First-principles data

chalcopyrite MgSnAs₂ / r2SCAN+rVV10 / blueshift of the highest-frequency Raman-active mode under 1% linear compression: 13.9 cm^-1
TiAlGe in Cmcm / DFT-r2SCAN / blueshift of the highest-frequency Raman-active mode under 1% linear compression: 15.7 cm^-1
Ru₂Ir₂BeSi₂ in Pnma / DFT-PBEsol / blueshift of the highest-frequency Raman-active mode under 1% linear compression: 24.1 cm^-1
TcGa₂Sn in P4₂/mnm / r2SCAN+rVV10 / blueshift of the highest-frequency Raman-active mode under 1% linear compression: 18.5 cm^-1
Ir3Ge2 in P-3m1 / DFT-r2SCAN / blueshift of the highest-frequency Raman-active mode under 1% linear compression: 11.1 cm^-1
Ir₂Pt₆BeSi₃ in Cmmm / DFT-r2SCAN / blueshift of the highest-frequency Raman-active mode under 1% linear compression: 12.7 cm^-1
Co₂AlGe₂ in P3̄m1 / r2SCAN+rVV10 / blueshift of the highest-frequency Raman-active mode under 1% linear compression: 18.8 cm^-1
Ta4WSi3 in I4/mcm / DFT-r2SCAN / blueshift of the highest-frequency Raman-active mode under 1% linear compression: 22.5 cm^-1
V2Mn3Ge3 in P63/mcm / DFT-r2SCAN / blueshift of the highest-frequency Raman-active mode under 1% linear compression: 16.0 cm^-1
Sn2GeN4 in Fd-3m / DFT-r2SCAN / blueshift of the highest-frequency Raman-active mode under 1% linear compression: 40.3 cm^-1